Computed values

With one-shot HSE06 on r2SCAN+rVV10 orbitals and geometries, we obtain for a free-standing ZrO$_2$ slab (parent phase: tetragonal P42/nmc, orientation: (001), cation layers: 8) (indices w.r.t. 3.6×3.6×5.2 Å cell, O swapped for 2 F on both sides, 2× per side per 26 Å²) (remark: not checked against measurements) a parent bulk phase energy with the monoclinic (P21/c) bulk set to zero of 96.6 meV per cation.